Simulation summary

HSE06 predicts that Pb on Mg's site in MgO [Fm-3m] (charge +1, spin 1/2, about Oh symmetry, nucleus: Mg with 6 O at 2.06 to 2.16 Å, 3.06 Å from the atom with the most spin, mean of 12 alike) has a quadrupole coupling eQVzz/h of ²⁵Mg of 2.36 MHz, a field-gradient asymmetry η of 0.32 and a net spin on the atom (in its Voronoi cell) of -0.002 electrons.